Computed values

With r2SCAN, we obtain for TaWSn in P4/nmm a mass density of 14.32 g/cm^3, a crystal binding energy relative to isolated atoms of 6.23 eV/atom and a DOS at the Fermi level of 0.58 per eV per atom.